First-principles data

[HSE06@PBE] KAgGeS3 (space group P21): computed minimum vertical band gap = 3.060 eV
[GGA-PBE] PdNiGe2 (space group P21/m), +1.5% biaxial strain in the (010) plane: V/N = 15 Å3/atom
[r²SCAN] CaCu5 (space group P6/mmm, #191): V/N = 15 Å3/atom
[GGA-PBE] Ir2LiNaO4 (space group P2/m, #10), (010) biaxial strain, ε = -1.2%: strain energy per atom = 2.399 meV per atom, mean in-plane stress (negative in compression) = -2.789 GPa, harmonic average of the effective mass of holes over crystal directions = 2.668 m0